First-principles data

Q: What does N12 give for Fe2NiGa [F-43m, No. 216]?
A: The average DOS within approximately ±0.2 eV of the Fermi level is 0.636 states/eV per atom, the average Fermi velocity is 3.281 10⁵ m/s, the spin polarization around the Fermi energy is -23.31 % and the highest spin moment of any atom is 2.509 μB.

Q: What does DFT-PBEsol give for the (001) surface of Ta2WGe3Si3 [C2] (13.2 Å film)?
A: The γ_surf is 2.10 J/m^2.

Task: estimate the PET-OMat-S (machine-learned potential) result for Nb3MoCo4Si4 [Pm].
Answer: bulk modulus 216 GPa

Task: estimate the DFT-PBEsol result for Mg2Hf3TiO10 [Cm].
Answer: average volume per atom 12.6 A^3/atom

Task: estimate the DFT-PBEsol result for a thin film exposing the (100) face of LuFe4Ge2 (thickness ~10 Å, Sn replacing the outermost Ge atoms).
Answer: mean nearest-neighbour (NN) spacing 2.386 Å, thickness d from the bottommost to the topmost atom 10.97 Å and distance from a substituent to the closest unsubstituted atom of the slab 2.539 Å

Q: What does vdW-DF3-opt1 give for Rb2PdF3Br [Amm2, No. 38] (remark: doubtful)?
A: The CBM effective mass is 1.44 m₀.

Task: estimate the DFT-r2SCAN result for Sn on the Al site in B8 AlAs (1-in-18 replacement).
Answer: cell parameter a 3.773 Å, cell length c 5.977 Å, mean dopant–neighbour distance over the 6 closest atoms 2.738 Å and change in average atomic volume 1.881 %

Task: estimate the r²SCAN+D3(BJ)-ATM result for Au on the Zn site in La2Pt3Zn2 [P2_1/m, No. 11] (1-in-8 replacement).
Answer: substitution energy E_sub 0.18 eV

Q: What does PET-MAD-S 1.6 (machine-learned potential) give for a neutral Sb-on-Cu antisite in Ti5CuSb2 [C2/c] (32-atom cell, from the pure elements)?
A: The defect formation energy is -1.84 eV.

Task: estimate the EAM (force field) result for Ni4ZrTi3 [I4/mmm, No. 139] (remark: doubtful).
Answer: bulk modulus 133 GPa

Q: What does rev-vdW-DF2 give for the (010) surface of NbW3Mo [Fmm2] (9.0 Å film) (remark: doubtful: it includes the strain energy of another functional's geometry)?
A: The γ_surf is 3.36 J/m^2.

Q: What does DFT-HSE06 give for the (10-11) surface of MgBe2N2 [P-3m1, No. 164] (13.6 Å thick film)?
A: The γ_surf is 1.17 J/m^2.